DFT results

1. 3C-SiC [F-43m]: PBEsol long-wavelength transverse optical (TO) phonon frequency 787 cm^-1; vs expt.: zone-centre TO phonon = 796 cm⁻¹ (3C, bulk value)